compound, system, functional, remark, result
single gas-phase pair of neutral Mg and Nb atoms, "lowest state found, impact parameter b = 0, vs. Ecm", scalar-relativistic MP2, "not checked against measurements; less sure, as one determinant describes the pair poorly", distance of closest approach at 300 eV 0.719 angstrom
single gas-phase pair of neutral He and Mo atoms, "lowest state found, impact parameter b = 0, vs. Ecm", scalar-relativistic PBE0, not checked against measurements, distance of closest approach at 1000 eV 0.2625 angstrom; distance of closest approach at 3000 eV 0.1476 angstrom
single gas-phase pair of neutral Cr and Zn atoms, "lowest state found, impact parameter b = 0, vs. Ecm", scalar-relativistic ωB97M-V, not checked against measurements, distance of closest approach at 1 eV 2.060 angstrom; distance of closest approach at 3 eV 1.834 angstrom; distance of closest approach at 10 eV 1.538 angstrom; distance of closest approach at 30 eV 1.259 angstrom; distance of closest approach at 100 eV 0.973 angstrom; distance of closest approach at 300 eV 0.735 angstrom
single gas-phase pair of neutral Co and Sb atoms, "lowest state found, impact parameter b = 0, vs. Ecm", scalar-relativistic ωB97M-V, not checked against measurements, distance of closest approach at 1000 eV 0.619 angstrom; distance of closest approach at 3000 eV 0.446 angstrom